Task: estimate the DFT-r2SCAN result for a neutral oxygen-site vacancy (V_O) (3-fold site) in TbC3O6H3 (space group R3m, rhombohedral) (26-atom cell, from the pure elements) (remark: doubtful: it includes the strain energy of another functional's geometry).
Answer: energy of formation 5.2 eV

Task: estimate the HSE06@PBE result for a sheet of WSTe (space group P63mc) (2 layers) (remark: doubtful).
Answer: conduction band minimum below the vacuum level 2.8 eV